DFT results

O-vacancy defect close to the Al2O3-on-InAs(001) interface (InAs termination: In), 0.4 Å into the amorphous Al2O3 from interface 1, the upper cation-terminated (001) face of InAs against Al2O3 by r²SCAN (remark: one site in one model; one charge is only metastable; the same calculation in HSE06 missed its lab check) => transition level above valence band of InAs (+1/0) 0.37 eV